DFT results

crystal  space group  functional  remark  Pugh's ductility index (B/G)  speed of sound (longitudinal) [km/s]  shear-wave speed cs [km/s]  Debye velocity [km/s]  characteristic Debye temperature Θ [K]  minimal lattice thermal conductivity (k_min) [W/(m K)]
double half-Heusler Ti2Ni2InSb  -  DFT-r2SCAN  -  1.84  5.65  3.17  3.53  407  1.0
intermetallic Ca8Mg2Zn  C2/m, no. 12  DFT-r2SCAN  metallic, and in good metals electrons carry most of the heat  2.32  4.32  2.26  2.53  229  0.46
titanium iron arsenide (Ti3FeAs2)  P-4m2, no. 115  DFT-r2SCAN  metallic, and in good metals electrons carry most of the heat  2.44  5.91  3.04  3.41  410  1.1
intermetallic YHfNi  P4/nmm, no. 129  DFT-r2SCAN  metallic, and in good metals electrons carry most of the heat  2.52  4.07  2.07  2.32  249  0.59
zinc chromium iridium oxide (ZnCrIrO6)  P4_2nm, no. 102  DFT-r2SCAN  -  2.52  6.56  3.34  3.74  514  1.6
titanium sulfide (Ti13S24)  P-1, no. 2  DFT-r2SCAN  metallic, and in good metals electrons carry most of the heat  1.30  5.38  3.31  3.66  406  0.93
lithium thulium germanide (Li2Tm3Ge3)  Cmcm, no. 63  DFT-r2SCAN  metallic, and in good metals electrons carry most of the heat  1.31  4.18  2.57  2.84  311  0.70
niobium aluminum carbide (Nb4Al2C)  Fd-3m, no. 227  DFT-r2SCAN  metallic, and in good metals electrons carry most of the heat  1.93  7.00  3.88  4.32  517  1.3